orthorhombic CaAg₃Zn₂ (Cmmm) was studied in DFT-LDA, where its density of states within about 0.2 eV of the Fermi level equals 0.433 states/eV per atom.

Within DFT (PBEsol), trigonal Ga₃SbN₃As (P3m1) is found to have a density of states within about 0.2 eV of the Fermi level of 0.118 states/eV per atom.

hexagonal Pt₅In (P6̄2m) (-1.6% (0001) biaxial strain) was studied in mBEEF, where its density of states within about 0.2 eV of the Fermi level equals 1.032 states/eV per atom, its energy relative to the unstrained cell equals 8.304 meV/atom and its mean in-plane stress, positive in tension equals -5.472 GPa.

tetragonal HfCuSi₂ (P4/nmm) was studied in HSE06 hybrid DFT, where its density of states within about 0.2 eV of the Fermi level equals 0.316 states/eV per atom.